Simulation summary

| Compound | System | Method | Remark | Unit-cell edge length a [Å] | Unit-cell parameter b [Å] | c [Å] |
|---|---|---|---|---|---|---|
| polar o-ZrO2 co-doped on the cation sublattice with Mg (3.12%) and Mo (3.12%) | cell and ions relaxed to zero stress, single Zr30MgMoO64 SQS cell | HSE06 | not checked against measurements | 5.296 | 5.052 | 5.084 |